Computed values

Tl2YNpO8 in Cmmm was studied in r2SCAN meta-GGA, where its energy above the convex hull equals 76 meV atom⁻¹, its E_coh per atom equals 5.03 eV/atom, its volumetric mass density equals 7.99 g/cm3 and its ΔE_f with SOC equals -2.094 eV/atom.

Pu3CrCs2O12 in #166 was studied in r2SCAN meta-GGA, where its energy above the convex hull equals 134 meV atom⁻¹, its E_coh per atom equals 5.21 eV/atom, its volumetric mass density equals 6.75 g/cm3 and its ΔE_f with SOC equals -2.589 eV/atom.

Within r²SCAN+rVV10, C15H24CrN3 in #146 is found to have an energy above the convex hull of 296 meV atom⁻¹, an E_coh per atom of 4.36 eV/atom and a volumetric mass density of 1.34 g/cm3.

KLi2VCl6 in R-3 was studied in r²SCAN+U+rVV10, where its energy above the convex hull equals 13 meV atom⁻¹ and its volumetric mass density equals 2.16 g/cm3.